ThCr2Si2-type SrCo2Si2 (I4/mmm) by r2SCAN meta-GGA → imaginary part of the interband dielectric function at 3 eV 9.9, imaginary part of the interband dielectric function at 5 eV 6.7
YNiSn4 (Cmmm) by r2SCAN meta-GGA → imaginary part of the interband dielectric function at 3 eV 17, imaginary part of the interband dielectric function at 5 eV 7.5
NNbTi$_3$ (C2/m, monoclinic) by r2SCAN meta-GGA → imaginary part of the interband dielectric function at 3 eV 15, imaginary part of the interband dielectric function at 5 eV 11
Y8Sn3GeTe4 (R-3m) by r2SCAN+rVV10 → imaginary part of the interband dielectric function at 3 eV 9.5, imaginary part of the interband dielectric function at 5 eV 8.8